Computed values

SnAs2O7 (P21/c) | r2SCAN | electron effective mass along the b axis: 0.48 m₀ | me* perpendicular to that axis: 0.49 m₀
La2AsIBr (P3m1) | r2SCAN+rVV10 | NN La–As separation: 3.02 Å | NN La–Br separation: 3.09 Å | NN La–I separation: 3.28 Å
RbTl2U3Se8 (Cm) | r2SCAN+rVV10 | Tl-6s N(EF) per eV per Tl atom: 0.003 | Tl-6p N(EF) per eV per Tl atom: 0.005 | U-6d N(EF) per eV per U atom: 0.031 | U-5f N(EF) per eV per U atom: 0.42 | Se-4p N(EF) per eV per Se atom: 0.015
Ag3PuCl6 (R-3) | r2SCAN+U | modulus of the Pu atomic spin moment with SO coupling: 4.57 μB | net spin moment with SOC: 4.85 μB per formula unit
LaPt4In (F-43m) | r2SCAN | Re εr at 633 nm wavelength: 9.3 | optical dielectric constant (imaginary part, 633 nm): 28
Y6C3Te (P21/m) | r2SCAN | mean atoms-in-molecules (AIM) basin volume for Y: 19.0 Å³ | mean atoms-in-molecules (AIM) basin volume for C: 22.2 Å³ | mean atoms-in-molecules (AIM) basin volume for Te: 41.0 Å³
Y2MnGe4O12 (Cmme) | r2SCAN+U shifted to the HSE06 gap | direct absorption onset at α = 1 μm⁻¹: 4.69 eV | calculated onset energy in excess of the band gap Eg: 1.32 eV | direct absorption onset at α = 10 μm⁻¹: 5.91 eV | direct optical absorption coefficient α at λ = 589 nm: 0.00 per μm | ideal PCE at 0.5 μm absorber thickness (direct transitions only): 0.1 %
Mo6AlSn (Pm-3) | r2SCAN | plasma frequency: 4.84 eV | √⟨v_F²⟩: 5.03 ×10⁵ m/s | resistivity–mean free path product (ρλ): 11.2 ×10⁻¹⁶ Ω m²
CoNiPt14 (Amm2) | r2SCAN | calculated bandgap energy: 0.00 eV
LiCu3ZrSe4 (P-43m) | r2SCAN | electron band mass: 0.99 m₀
Sc8As3P3S (R-3m) | r2SCAN | spectral reflectance R(λ) at 450 nm: 37 % | spectral reflectance R(λ) at 550 nm: 38 % | spectral reflectance R(λ) at 633 nm: 38 % | spectral reflectance R(λ) at 650 nm: 37 %
Mo2RhPt6 (C2/m) | r2SCAN | Re εr at 633 nm wavelength: -11 | optical dielectric constant (imaginary part, 633 nm): 56
K3MgNp2O9 (P3m1) | r2SCAN+U | calculated bandgap energy: 1.28 eV
K2NaLuP2 (Ibam) | r2SCAN+rVV10 | Vzz(K): -0.74 ×10²¹ V/m² | ηQ(K): 0.42 | abs(CQ) for K: 1.08 MHz | highest K NQR frequency: 0.557 MHz | Vzz(Na): 0.88 ×10²¹ V/m² | ηQ(Na): 0.98
Ta9O21(PO4) (I-4) | r2SCAN | volume: 13.3 Å3/atom
CuAs2O6 (P42/mnm) | r2SCAN | magnetization M: 0.11 μB/atom
NiMn2S4 (Fd-3m) | r2SCAN | imaginary part of the dielectric constant due to interband transitions at 3 eV: 8.5 | imaginary part of the dielectric constant due to interband transitions at 5 eV: 4.4
Hf2NiPdSn2 (Pm) | HSE06 | calculated bandgap energy: 0.29 eV
SrSe4Br6 (P-1) | r2SCAN+rVV10 | mean atoms-in-molecules (AIM) basin volume for Sr: 19.9 Å³ | mean atoms-in-molecules (AIM) basin volume for Se: 23.4 Å³ | mean atoms-in-molecules (AIM) basin volume for Br: 38.0 Å³
Sr2BiAlTe5 (Cmc21) | r2SCAN+rVV10 | bandgap pressure coefficient αP: -10.8 meV/GPa | calculated band gap volume deformation potential: 0.38 eV | calculated change in the smallest direct energy gap per unit volumetric strain: 0.74 eV | bulk modulus: 35.4 GPa
TiTaN (P4/mmm) | r2SCAN | formation energy per atom: -1.22 eV per atom
CaNbPd6 (P4/mmm) | r2SCAN | unscreened intraband plasma energy: 3.31 eV | lowest bare plasma energy over all polarisations: 2.57 eV | lowest plasmon energy ħω_pl: 9.13 eV | plasmonic quality factor −ε1/ε2 at 633 nm: 0.01 | αs (opaque sample): 43 % | VLT (10 nm film): 15 %
CaNiAlSi2 (I-4m2) | r2SCAN | formation energy per atom: -0.53 eV per atom
NaLiRhF5 (C2/c) | r2SCAN | formation energy per atom: -2.48 eV per atom
BaZrN2 (P4/nmm) | r2SCAN | abs(CQ) for Zr: 13.5 MHz | highest Zr NQR frequency: 4.04 MHz
CuNpCl5 (C2/c) | r2SCAN+U+rVV10 | μ_0M_s: 0.18 T
double perovskite LiBa2OsO6 | r2SCAN | Re εr at 633 nm wavelength: 8.1 | optical dielectric constant (imaginary part, 633 nm): 0.61
Ag15ZnIn4 (P4/mmm) | r2SCAN | imaginary part of the dielectric constant due to interband transitions at 0.5 eV: 42 | imaginary part of the dielectric constant due to interband transitions at 0.75 eV: 40 | imaginary part of the dielectric constant due to interband transitions at 1 eV: 17 | imaginary part of the dielectric constant due to interband transitions at 1.25 eV: 14 | imaginary part of the dielectric constant due to interband transitions at 1.5 eV: 14 | imaginary part of the dielectric constant due to interband transitions at 2 eV: 6.9
Zr2CSb (R-3m) | r2SCAN | volume: 18.3 Å3/atom
Cu2HgSiSe3S (Cm) | r2SCAN | mean atoms-in-molecules (AIM) basin volume for Cu: 14.8 Å³ | mean atoms-in-molecules (AIM) basin volume for Hg: 25.1 Å³ | mean atoms-in-molecules (AIM) basin volume for Si: 8.6 Å³ | mean atoms-in-molecules (AIM) basin volume for Se: 28.2 Å³ | mean atoms-in-molecules (AIM) basin volume for S: 25.1 Å³
Ti8V2Fe (C2/m) | r2SCAN | Vzz(V): 1.79 ×10²¹ V/m² | ηQ(V): 0.40 | abs(CQ) for V: 2.26 MHz | highest V NQR frequency: 0.475 MHz | Vzz(Fe): -3.87 ×10²¹ V/m² | ηQ(Fe): 0.65
Mg2Pd9Zn (P4/mmm) | r2SCAN | Re εr at 633 nm wavelength: -6.2 | optical dielectric constant (imaginary part, 633 nm): 17